DFT results

1. CoPtNi2Si5 in P3m1: r2SCAN+rVV10 density of states within about 0.2 eV of the Fermi energy 0.358 states/eV per atom
2. CH$_{3}$Br in P2$_{1}$/c: SOGGA11 computed E$_{gap}$ 4.80 eV
3. InSb in Cmcm, +1% biaxial strain in the (100) plane: r²SCAN density of states within about 0.4 eV of the Fermi energy 0.381 states/eV per atom, energy relative to the unstrained structure 1.426 meV per atom, average in-plane stress (σ$_{xx}$ + σ$_{yy}$)/2 (tensile > 0) 0.847 GPa
4. delafossite PdCoO2 in R-3m, +2% uniaxial strain along [0001]: r2SCAN+SOC density of states within about 0.2 eV of the Fermi energy 0.136 states/eV per atom
5. La$_{2}$Te$_{2}$S in R$\bar{3}$m, +3% (0001) biaxial strain: LDA computed min. direct gap 1.331 eV
6. SbS in P6$_{3}$/mmc: r2SCAN+rVV10 computed E$_{gap}$ 0.00 eV
7. VS$_{2}$ in R3m, under an applied pressure of 0.5 GPa: LDA density of states within about 0.2 eV of the Fermi energy 0.800 states/eV per atom, mean magnitude of the group velocity on the Fermi surface 2.031 10⁵ m/s, spin polarization ratio near the Fermi energy -24.60 %, maximum local spin moment 0.498 μ_B
8. CaBeO$_{2}$ in I$\bar{4}$2d: HSE06 formation energy per atom -2.78 eV per atom
9. MnK$_{2}$F$_{4}$ in I4/mmm: LDA+U maximum local spin moment 4.663 μ_B; vs experimental value: ordered moment 4.5 μB (tetragonal, for Mn, neutron diffraction)
10. C16H28N2O2Zn in C2: rVV10 computed min. direct gap 2.729 eV
11. GaAu in Pnma: LDA density of states within about 0.2 eV of the Fermi energy 0.246 states/eV per atom
12. V$_{3}$ZrS$_{5}$Te$_{3}$ in P3m1: PBEsol+DMFT largest screened d-shell local moment in the paramagnetic phase 0.672 μ_B, maximum equal-time d-shell moment 1.943 μ_B, quasi-particle mass in units of the bare band mass 1.552
13. Pd$_{6}$PtCr in P4/mmm: r2SCAN+SOC net spin moment 0.30 Bohr magnetons per atom
14. SnGd$_{4}$PTe$_{2}$ in Cmmm, P2/m site ordering, fraction of unlike pairs = 62%: HSE06 (remark: doubtful: it includes the strain energy of another functional's geometry) energy per atom referenced to the P2/m-ordered phase with 46% unlike pairs 53.74 meV per atom
15. ZrCuP$_{2}$ in P4/nmm, under an applied pressure of 1.5 GPa: HSE06 computed E$_{gap}$ 0.00 eV
16. Bi$_{2}$Ba$_{3}$P$_{4}$ in C2/c: r²SCAN (remark: doubtful: it includes the strain energy of another functional's geometry) formation energy per atom -0.73 eV per atom
17. Ruddlesden–Popper Cr$_{3}$Sr$_{4}$O$_{10}$, +1.6% (001) biaxial strain, out-of-plane dimension fixed: r²SCAN (remark: not the ground state) density of states within about 0.4 eV of the Fermi energy 0.440 states/eV per atom, spin polarization ratio near the Fermi energy 99.80 %, maximum local spin moment 2.122 μ_B, energy relative to the unstrained structure 3.291 meV per atom, average in-plane stress (σ$_{xx}$ + σ$_{yy}$)/2 (tensile > 0) 4.732 GPa
18. GaGe in F$\bar{4}$3m: GGA-PBEsol volume per atom 23.5 A^3/atom
19. Sc$_{5}$Ga$_{3}$N$_{7}$P in P3m1: LDA (remark: doubtful: it includes the strain energy of another functional's geometry) formation energy per atom -1.25 eV per atom
20. CBr3F in Pnma: rVV10 (remark: without LO-TO splitting) highest Γ-point phonon frequency 975 cm^-1
21. V$_{2}$Nb$_{2}$CN$_{3}$ in Cmmm: r²SCAN density of states within about 0.2 eV of the Fermi energy 0.564 states/eV per atom
22. GaCoV$_{2}$ in Immm: r²SCAN longest Ga–X distance (X = first-shell neighbor) 3.002 Å
23. PtTeSe in Pmn2$_{1}$: r²SCAN density of states within about 0.2 eV of the Fermi energy 0.579 states/eV per atom
24. In$_{3}$Sc$_{4}$N$_{7}$ in I4/mmm, under an applied pressure of 12 GPa: HSE06 computed E$_{gap}$ 1.43 eV